DFT results

According to HSE, Al2Ga3N2P3 (I-4m2) has a calculated widest gap near the Fermi level of 0.737 eV and a calculated gap between filled and empty levels of 0.737 eV.

At the HSE level, a neutral O vacancy (site 4 of 6) in Rb3VCO8 (Cm) (26-atom cell) shows a calculated widest gap near the Fermi level of 2.837 eV and a calculated gap between filled and empty levels of 2.837 eV.

At the HSE level, a neutral missing Li atom (site 2 of 3) in Li5HF4 (R-3m) (40-atom cell) shows a calculated widest gap near the Fermi level of 5.649 eV, a calculated gap between filled and empty levels of 0.000 eV, a net spin moment of the cell of 1 μB and a largest spin moment on one atom of 0.139 μB.

At the HSE level, a neutral N vacancy (site 2 of 6) in InGa2Al5N8 (Pmm2) (32-atom cell) (remark: doubtful) shows a calculated widest gap near the Fermi level of 2.309 eV, a net spin moment of the cell of 0.000 μB and a largest spin moment on one atom of 0.024 μB.

At the HSE06+D3(BJ) level, a neutral N vacancy (site 1 of 2) in GeNO2 (Pm) (32-atom cell) shows a calculated widest gap near the Fermi level of 5.203 eV, a calculated gap between filled and empty levels of 5.203 eV, a net spin moment of the cell of 3 μB and a largest spin moment on one atom of 2.800 μB.

According to B3PW91, VMg2O3 (Immm) has a calculated widest gap near the Fermi level of 3.532 eV, a calculated gap between filled and empty levels of 3.532 eV and a largest spin moment on one atom of 2.564 μB.

According to HISS+SOC, AlGa2BN4 (P-42m) has a calculated widest gap near the Fermi level of 5.164 eV and a calculated gap between filled and empty levels of 5.164 eV.

At the HSE level, Si6C5Ge (C222) shows a calculated widest gap near the Fermi level of 0.899 eV and a calculated gap between filled and empty levels of 0.899 eV.

According to DD-RSH-CAM, NaBC (P-6m2) (remark: doubtful: the step to a band edge, which was taken from another method's bands, may not hold here) has a calculated widest gap near the Fermi level of 1.053 eV and a calculated gap between filled and empty levels of 1.053 eV.

According to HSE, CaH4SeO6 (C2/c) has a calculated widest gap near the Fermi level of 6.264 eV and a calculated gap between filled and empty levels of 6.264 eV.

At the TASK level, a neutral Al vacancy in AlB2P3 (Pmm2) (48-atom cell) shows a calculated widest gap near the Fermi level of 0.263 eV and a calculated gap between filled and empty levels of 0.000 eV.

According to HSE, cubic perovskite URbO3 (remark: doubtful) has a calculated widest gap near the Fermi level of 3.401 eV.

According to HSE, the neutral Rb self-interstitial in SnRbCl2I (P-1) (30-atom cell) has a calculated widest gap near the Fermi level of 1.600 eV, a calculated gap between filled and empty levels of 1.088 eV, a net spin moment of the cell of 1 μB and a largest spin moment on one atom of 0.177 μB.

At the HSE level, SrGe2O5 (C2/c) shows a calculated widest gap near the Fermi level of 4.341 eV and a calculated gap between filled and empty levels of 4.341 eV.

According to GW (G₀W₀@PBEsol), a Cd substitutional on Zn in PtZnSr3O6 (R-3c) (1 in 4) has a calculated widest gap near the Fermi level of 3.746 eV and a calculated gap between filled and empty levels of 3.746 eV.

According to HSE06+D3(BJ), an As substitutional on S (site 3 of 7) in Sn3ZrS7Se (P1) (1 in 14) has a calculated widest gap near the Fermi level of 0.364 eV, a calculated gap between filled and empty levels of 0.364 eV, a net spin moment of the cell of 1 μB and a largest spin moment on one atom of 0.457 μB.

According to r²SCAN, an In substitutional on Ge in TiHf2GeO8 (Cmmm) (1 in 4) has a calculated widest gap near the Fermi level of 2.144 eV and a calculated gap between filled and empty levels of 0.000 eV.

At the HSE level, GaAl3Mg2O8 (Cm) shows a calculated widest gap near the Fermi level of 5.916 eV and a calculated gap between filled and empty levels of 5.916 eV.

According to r²SCAN+D4, Rb3OI (Pm-3m) has a calculated widest gap near the Fermi level of 1.027 eV and a calculated gap between filled and empty levels of 1.027 eV.

According to TPSSh, GaMg2SbN4 (Pmn2_1) has a calculated widest gap near the Fermi level of 2.181 eV and a calculated gap between filled and empty levels of 2.181 eV.

At the HSE level, Pb7S5Se2 (C2/m) shows a calculated widest gap near the Fermi level of 0.850 eV and a calculated gap between filled and empty levels of 0.850 eV.

According to GGA-PBEsol, In2Ga3Al3N8 (Cm) has a calculated widest gap near the Fermi level of 1.368 eV and a calculated gap between filled and empty levels of 1.368 eV.

At the HSE level, Cd substituting for Sc in ScBi2InO6 (R3) (14.3% Cd) (remark: doubtful: the run may have ended in a false, metastable or unconverged electronic or spin state) shows a calculated widest gap near the Fermi level of 3.874 eV, a calculated gap between filled and empty levels of 0.000 eV and a largest spin moment on one atom of 0.081 μB.

According to DD-RSH-CAM, Bi substituting for V in B-V2O5 (C2/c) (1 in 8) has a calculated widest gap near the Fermi level of 3.125 eV and a calculated gap between filled and empty levels of 3.125 eV. Measurements on V2O5 (phase not stated) find an optical gap of 2.2 eV (undoped).